The (001) face of SeS (P4/mmm, #123) (8.2 Å thick) was studied in LDA, where its computed band-gap energy equals 0.00 eV.
Within GGA-PBEsol, the (110) face of GdLi (Pm3̄m, #221) (5.2 Å thick) (remark: doubtful) is found to have a density of states within about 0.2 eV of the Fermi energy of 1.788 states/eV per atom and a degree of spin polarisation around EF of -28.31 %.